DFT results

[DFT-LDA] VNiSi in F-43m, cubic: density of states within about 0.2 eV of the Fermi energy = 1.421 states/eV per atom, average vF = 1.499 10⁵ m/s, spin polarisation near the Fermi level = 64.70 %, highest spin moment of any atom = 0.562 μB
[SCAN] ZrN in Fm-3m, cubic, lattice parameters set to TiN values: density of states within about 0.2 eV of the Fermi energy = 0.252 states/eV per atom, average vF = 12.48 10⁵ m/s
[GGA-PBEsol] delta2-MoN, +0.75% equibiaxial strain in (0001): density of states within about 0.2 eV of the Fermi energy = 0.458 states/eV per atom, average vF = 7.012 10⁵ m/s, energy relative to the unstrained structure = 2.220 meV per atom, avg. in-plane stress (+ = tension) = 5.019 GPa
[DFT-LDA] antiperovskite Sc3BPb, sheared by +3% between the [110] and [001] axes: density of states within about 0.2 eV of the Fermi energy = 0.281 states/eV per atom, energy relative to the unstrained structure = 3.507 meV per atom, shear stress σs = 1.956 GPa